Calculated properties

Within r2SCAN+SOC, Fe2Rh5ZnB2 (P4/mbm) is found to have a magnetocrystalline anisotropy constant of -0.35 MJ/m³ and an E_MAE of -0.13 meV per magnetic atom. Y2Co2Ag (Cmmm) was studied in r2SCAN+SOC, where its magnetocrystalline anisotropy constant equals 0.11 MJ/m³ and its E_MAE equals 0.034 meV per magnetic atom. Within r2SCAN+SOC, tetragonal Cr2Pt9Ge (P4/mmm) is found to have a magnetocrystalline anisotropy constant of -0.26 MJ/m³ and an E_MAE of -0.15 meV per magnetic atom. Within r2SCAN+SOC, cubic Nb6FeSn (Pm-3) is found to have a magnetocrystalline anisotropy constant of 0.11 MJ/m³ and an E_MAE of 0.10 meV per magnetic atom. rhombohedral Na2MnGeF6 (R3) was studied in r2SCAN+SOC, where its magnetocrystalline anisotropy constant equals -0.0003 MJ/m³ and its E_MAE equals -0.0003 meV per magnetic atom. Within r2SCAN+SOC, orthorhombic MnRu3Ga2 (Cmmm) is found to have a magnetocrystalline anisotropy constant of 0.27 MJ/m³, an E_MAE of 0.14 meV per magnetic atom, a magnetocrystalline anisotropy field μ₀H_A of 1.9 T, a magnetic hardness parameter of 1.61 and a BH_max limit of 26 kJ/m³. tetragonal FeCo2Pt (I-4m2) was studied in r2SCAN+SOC, where its magnetocrystalline anisotropy constant equals 1.57 MJ/m³, its E_MAE equals 0.16 meV per magnetic atom, its magnetocrystalline anisotropy field μ₀H_A equals 2.4 T, its magnetic hardness parameter equals 0.84 and its BH_max limit equals 557 kJ/m³. orthorhombic Hf5ZrCo6 (Immm) was studied in r2SCAN+SOC, where its magnetocrystalline anisotropy constant equals 0.067 MJ/m³ and its E_MAE equals 0.013 meV per magnetic atom. Cs2SrV3F12 (C2/m) was studied in r2SCAN+SOC, where its magnetocrystalline anisotropy constant equals 0.044 MJ/m³ and its E_MAE equals 0.028 meV per magnetic atom. MnPd9Bi2 (P4/mmm) was studied in r2SCAN+SOC, where its magnetocrystalline anisotropy constant equals -0.094 MJ/m³ and its E_MAE equals -0.12 meV per magnetic atom. Within r2SCAN+SOC, tetragonal MoNi4Pt3 (I4/mmm) is found to have a magnetocrystalline anisotropy constant of -1.83 MJ/m³ and an E_MAE of -0.30 meV per magnetic atom. Within r2SCAN+SOC, tetragonal Mn3GeC (I4/mcm) is found to have a magnetocrystalline anisotropy constant of -0.11 MJ/m³ and an E_MAE of -0.013 meV per magnetic atom. VNi12Sb3 (P4/mmm) was studied in r2SCAN+SOC, where its magnetocrystalline anisotropy constant equals -0.12 MJ/m³ and its E_MAE equals -0.019 meV per magnetic atom. tetragonal CoZn (P4/mmm) was studied in r2SCAN+SOC, where its magnetocrystalline anisotropy constant equals -1.69 MJ/m³ and its E_MAE equals -0.25 meV per magnetic atom. Within r2SCAN+SOC, orthorhombic Ti2Co2Pt (Cmcm) is found to have a magnetocrystalline anisotropy constant of 0.091 MJ/m³ and an E_MAE of 0.019 meV per magnetic atom. orthorhombic MgMnZn6 (Pmm2) was studied in r2SCAN+SOC, where its magnetocrystalline anisotropy constant equals 0.063 MJ/m³ and its E_MAE equals 0.046 meV per magnetic atom. tetragonal MnRh5Pd2 (I4/mmm) was studied in r2SCAN+SOC, where its magnetocrystalline anisotropy constant equals 0.16 MJ/m³ and its E_MAE equals 0.11 meV per magnetic atom. Within r2SCAN+SOC, Fe2Pt6Au (C2/m) is found to have a magnetocrystalline anisotropy constant of 3.39 MJ/m³, an E_MAE of 1.4 meV per magnetic atom, a magnetocrystalline anisotropy field μ₀H_A of 12 T, a magnetic hardness parameter of 2.79 and a BH_max limit of 109 kJ/m³. Within r2SCAN+SOC, tetragonal NiPt3Cu2 (P4/mmm) is found to have a magnetocrystalline anisotropy constant of -4.69 MJ/m³ and an E_MAE of -2.3 meV per magnetic atom. tetragonal V2CrGa (P4/mmm) was studied in r2SCAN+SOC, where its magnetocrystalline anisotropy constant equals -0.41 MJ/m³ and its E_MAE equals -0.046 meV per magnetic atom. Within r2SCAN+SOC, YFe5Al7 (Imm2) is found to have a magnetocrystalline anisotropy constant of 0.43 MJ/m³, an E_MAE of 0.10 meV per magnetic atom, a magnetocrystalline anisotropy field μ₀H_A of 1.7 T, a magnetic hardness parameter of 1.14 and a BH_max limit of 83 kJ/m³. tetragonal FeCoGa2 (I4/mmm) was studied in r2SCAN+SOC, where its magnetocrystalline anisotropy constant equals -0.063 MJ/m³ and its E_MAE equals -0.0095 meV per magnetic atom. Within r2SCAN+SOC, tetragonal Ni15Al4Sn (P4/mmm) is found to have a magnetocrystalline anisotropy constant of -0.034 MJ/m³ and an E_MAE of -0.0035 meV per magnetic atom. Within r2SCAN+SOC, V6FeRu5 (Immm) is found to have a magnetocrystalline anisotropy constant of 0.073 MJ/m³ and an E_MAE of 0.010 meV per magnetic atom. Within r2SCAN+SOC, tetragonal V5Mn4Co (P4/mmm) is found to have a magnetocrystalline anisotropy constant of -0.32 MJ/m³ and an E_MAE of -0.026 meV per magnetic atom. trigonal SrFeIO6 (P312) was studied in r2SCAN+SOC, where its magnetocrystalline anisotropy constant equals 0.058 MJ/m³ and its E_MAE equals 0.045 meV per magnetic atom. tetragonal VNiRhGa (I-4m2) was studied in r2SCAN+SOC, where its magnetocrystalline anisotropy constant equals 0.37 MJ/m³, its E_MAE equals 0.12 meV per magnetic atom, its magnetocrystalline anisotropy field μ₀H_A equals 4.1 T, its magnetic hardness parameter equals 2.98 and its BH_max limit equals 10 kJ/m³. Within r2SCAN+SOC, orthorhombic Ti5MoMn6 (Immm) is found to have a magnetocrystalline anisotropy constant of 0.021 MJ/m³, an E_MAE of 0.0031 meV per magnetic atom, a magnetocrystalline anisotropy field μ₀H_A of 0.23 T, a magnetic hardness parameter of 0.70 and a BH_max limit of 11 kJ/m³. Within r2SCAN+SOC, monoclinic CoRh2Pt3 (P21/m) is found to have a magnetocrystalline anisotropy constant of 0.77 MJ/m³, an E_MAE of 0.41 meV per magnetic atom, a magnetocrystalline anisotropy field μ₀H_A of 3.0 T, a magnetic hardness parameter of 1.50 and a BH_max limit of 86 kJ/m³. Within r2SCAN+SOC, Hf3CoGa3Ge2 (P-62m) is found to have a magnetocrystalline anisotropy constant of 2.20 MJ/m³. Within r2SCAN+SOC, tetragonal Mn2RhPt (I4/mmm) is found to have a magnetocrystalline anisotropy constant of -2.40 MJ/m³ and an E_MAE of -0.42 meV per magnetic atom. Within r2SCAN+SOC, monoclinic MnSe5 (P2/m) is found to have a magnetocrystalline anisotropy constant of 0.11 MJ/m³ and an E_MAE of 0.093 meV per magnetic atom.